DFT results

We ran DFT (r2SCAN) on Hf3B2C2 (space group R-3m) and found that its bulk modulus is 245 GPa.
We ran DFT (r2SCAN) on rock salt AgCl and found that its bulk modulus is 51 GPa. As measured, it has a bulk modulus of 44.2 GPa (single crystal, 298 K, from single-crystal elastic constants).